Computed values

According to ωB97M-V/SMD//B3LYP-D4 with 12 explicit outer waters, ligand exchange between [CrO2(O2)(OH)]⁻ and H2O2 yielding [CrO(O2)2(OH)]⁻ and H2O in aqueous solution (ligand, in any protonation state: peroxide) (remark: not checked against measurements, and ωB97M-V/SMD's mean absolute error on binding constants is 1.8 log units) has a log K at 25 °C of 5.2 and a standard free energy of reaction (ΔG°_r, 25 °C) of -29.5 kJ mol⁻¹. According to r²SCAN-D4/SMD//B3LYP-D4 with no outer waters, the aqueous equilibrium [TeOF2(OH)3]⁻ + HF ⇌ [TeOF3(OH)2]⁻ + H2O (remark: not checked against measurements, and ωB97M-V/SMD's mean absolute error on binding constants is 8.1 log units) has a log K at 25 °C of 4.7. According to ωB97M-V/SMD//B3LYP-D4 with 12 explicit outer waters, complex formation in water (C9H7NO + [MoO4]²⁻ → [MoO3(C9H6NO)(OH)]²⁻) (ligand, in any protonation state: 8-hydroxyquinolinate) (remark: not checked against measurements, and ωB97M-V/SMD's mean absolute error on binding constants is 1.8 log units) has a log K at 25 °C of 0.3 and a standard free energy of reaction (ΔG°_r, 25 °C) of -1.9 kJ mol⁻¹. According to ωB97M-V/C-PCM//B3LYP-D4 with no outer waters, the aqueous ligand exchange reaction [HfF2(OH)4]²⁻ + HF → [HfF3(OH)3]²⁻ + H2O (remark: not checked against measurements, and ωB97M-V/SMD's mean absolute error on binding constants is 8.1 log units) has a log K at 25 °C of 12.8. At the DLPNO-CCSD(T)/CBS//B3LYP-D4 plus ωB97M-V/SMD solvation with no outer waters level, complex formation in water (C2H2O4 + [SiO2(OH)2]²⁻ → [Si(C2O4)(OH)4]²⁻) (ligand, in any protonation state: oxalate) (remark: not checked against measurements, and ωB97M-V/SMD's mean absolute error on binding constants is 8.1 log units) shows a log K at 25 °C of 21.1. At the ωB97M-V/C-PCM//B3LYP-D4 with no outer waters level, ligand exchange between [TaOF3(OH)(H2O)]⁻ and HF yielding [TaF4(OH)2]⁻ and H2O in aqueous solution (remark: not checked against measurements, and ωB97M-V/SMD's mean absolute error on binding constants is 8.1 log units) shows a log K at 25 °C of 11.9. According to r²SCAN-D4/SMD//B3LYP-D4 with no outer waters, the aqueous equilibrium [NbO(OH)3(H2O)2] + C6H6O2 ⇌ [NbO(C6H5O2)(OH)2(H2O)] + 2 H2O (ligand, in any protonation state: catecholate) (remark: not checked against measurements, and ωB97M-V/SMD's mean absolute error on binding constants is 8.1 log units) has a log K at 25 °C of 2.7. According to PBE0-D3(BJ)/SMD//B3LYP-D4 with 12 explicit outer waters, the conversion of [MoO2(H2PO4)(OH)(H2O)2] to [MoO2(H2PO4)2(H2O)2] in water with uptake of H3PO4 and release of H2O (ligand, in any protonation state: phosphate) (remark: not checked against measurements, and ωB97M-V/SMD's mean absolute error on binding constants is 1.8 log units) has a log K at 25 °C of -1.8. At the r²SCAN-D4/SMD//B3LYP-D4 with 12 explicit outer waters level, the formation of [Ti(C2H4NO2)(OH)3(H2O)] from [Ti(OH)4(H2O)2] and C2H5NO2 in aqueous solution with release of 2 H2O (ligand, in any protonation state: acetohydroxamate) (remark: not checked against measurements, and ωB97M-V/SMD's mean absolute error on binding constants is 1.8 log units) shows a log K at 25 °C of 11.6. At the r²SCAN-D4/SMD//B3LYP-D4 with 12 explicit outer waters level, the aqueous equilibrium [Hf(OH)4(H2O)2] + NO3⁻ + H⁺ ⇌ [Hf(NO3)(OH)3(H2O)3] (ligand, in any protonation state: nitrate) (remark: not checked against measurements, and ωB97M-V/SMD's mean absolute error on binding constants is 1.8 log units) shows a log K at 25 °C of 3.3. At the ωB97M-V/SMD//B3LYP-D4 with 12 explicit outer waters level, the aqueous equilibrium [Hf(OH)4(H2O)2] + H4SiO4 ⇌ [Hf(H3SiO4)(OH)3(H2O)2] + H2O (ligand, in any protonation state: silicate) (remark: not checked against measurements, and ωB97M-V/SMD's mean absolute error on binding constants is 1.8 log units) shows a log K at 25 °C of 4.1 and a standard free energy of reaction (ΔG°_r, 25 °C) of -23.3 kJ mol⁻¹. According to ωB97M-V/SMD//B3LYP-D4 with 12 explicit outer waters, the aqueous equilibrium [Mo(OH)4(H2O)2] + HF ⇌ [MoF(OH)3(H2O)2] + H2O (remark: not checked against measurements, and ωB97M-V/SMD's mean absolute error on binding constants is 1.8 log units) has a log K at 25 °C of 3.8 and a standard free energy of reaction (ΔG°_r, 25 °C) of -21.9 kJ mol⁻¹. At the r²SCAN-D4/SMD//B3LYP-D4 with 12 explicit outer waters level, the formation of [NbO(C3H2O4)(OH)(H2O)2] from [NbO(OH)3(H2O)2] and C3H4O4 in aqueous solution with release of 2 H2O (ligand, in any protonation state: malonate) (remark: not checked against measurements, and ωB97M-V/SMD's mean absolute error on binding constants is 1.8 log units) shows a log K at 25 °C of 4.8. At the PBE0-D3(BJ)/SMD//B3LYP-D4 with no outer waters level, the aqueous equilibrium [HfF(OH)3(H2O)2] + HF ⇌ [HfF2(OH)2(H2O)2] + H2O (remark: not checked against measurements, and ωB97M-V/SMD's mean absolute error on binding constants is 8.1 log units) shows a log K at 25 °C of 11.0. At the r²SCAN-D4/SMD//B3LYP-D4 with 12 explicit outer waters level, the conversion of [Ru(OH)4(H2O)2] to [Ru(NH3)(OH)4(H2O)] in water with uptake of NH3 and release of H2O (remark: not checked against measurements, and ωB97M-V/SMD's mean absolute error on binding constants is 1.8 log units) shows a log K at 25 °C of 5.9. According to ωB97M-V/SMD//B3LYP-D4 with no outer waters, the aqueous equilibrium [NbO(OH)4(H2O)]⁻ + C6H8O7 ⇌ [Nb(C6H5O7)(OH)3]⁻ + 3 H2O (ligand, in any protonation state: citrate) (remark: not checked against measurements, and ωB97M-V/SMD's mean absolute error on binding constants is 8.1 log units) has a log K at 25 °C of 16.7 and a standard free energy of reaction (ΔG°_r, 25 °C) of -95.5 kJ mol⁻¹. At the ωB97M-V/C-PCM//B3LYP-D4 with no outer waters level, the aqueous equilibrium [Sb(OH)3] + C2H8O7P2 ⇌ [Sb(C2H6O7P2)(OH)(H2O)] + H2O (ligand, in any protonation state: 1-hydroxyethane-1,1-diphosphonate) (remark: not checked against measurements, and ωB97M-V/SMD's mean absolute error on binding constants is 8.1 log units) shows a log K at 25 °C of 5.9. According to ωB97M-V/SMD//B3LYP-D4 with 12 explicit outer waters, the formation of [Ti(C5H7NO4)(OH)2(H2O)] from [Ti(OH)4(H2O)2] and C5H9NO4 in aqueous solution with release of 3 H2O (ligand, in any protonation state: L-glutamate) (remark: not checked against measurements, and ωB97M-V/SMD's mean absolute error on binding constants is 1.8 log units) has a log K at 25 °C of 3.7 and a standard free energy of reaction (ΔG°_r, 25 °C) of -21.1 kJ mol⁻¹. At the r²SCAN-D4/SMD//B3LYP-D4 with 12 explicit outer waters level, the aqueous equilibrium [Ru(OH)4(H2O)2] + HF ⇌ [RuF(OH)3(H2O)2] + H2O (remark: not checked against measurements, and ωB97M-V/SMD's mean absolute error on binding constants is 1.8 log units) shows a log K at 25 °C of 0.7. According to PBE0-D3(BJ)/SMD//B3LYP-D4 with no outer waters, the aqueous equilibrium [B(OH)4]⁻ + C2H2O4 ⇌ [B(C2O4)(OH)2]⁻ + 2 H2O (ligand, in any protonation state: oxalate) (remark: not checked against measurements, and ωB97M-V/SMD's mean absolute error on binding constants is 8.1 log units) has a log K at 25 °C of 15.8. At the LC-ωPBE-D3(BJ)/SMD//B3LYP-D4 with no outer waters level, the conversion of [Zr(OH)4(H2O)2] to [Zr(C2H2O3)(OH)2(H2O)3] in water with uptake of C2H4O3 and release of H2O (ligand, in any protonation state: glycolate) (remark: not checked against measurements, and ωB97M-V/SMD's mean absolute error on binding constants is 8.1 log units) shows a log K at 25 °C of 5.5. At the r²SCAN-D4/SMD//B3LYP-D4 with no outer waters and a literature proton hydration energy level, the aqueous-phase conversion of [Hf(OH)4(H2O)2] to [HfBr(OH)3(H2O)2] with uptake of Br⁻ and H⁺ and release of H2O (remark: not checked against measurements, and ωB97M-V/SMD's mean absolute error on binding constants is 8.1 log units) shows a log K at 25 °C of 7.2. According to PBE0-D3(BJ)/SMD//B3LYP-D4 with no outer waters, the aqueous equilibrium [Hf(OH)6]²⁻ + C6H8O7 ⇌ [Hf(C6H5O7)(OH)3]²⁻ + 3 H2O (ligand, in any protonation state: citrate) (remark: not checked against measurements, and ωB97M-V/SMD's mean absolute error on binding constants is 8.1 log units) has a log K at 25 °C of 31.7. According to r²SCAN-D4/SMD//B3LYP-D4 with 12 explicit outer waters, the aqueous equilibrium [PtCl(OH)5]²⁻ + Cl⁻ + H⁺ ⇌ [PtCl2(OH)4]²⁻ + H2O (remark: not checked against measurements, and ωB97M-V/SMD's mean absolute error on binding constants is 1.8 log units) has a log K at 25 °C of 3.6.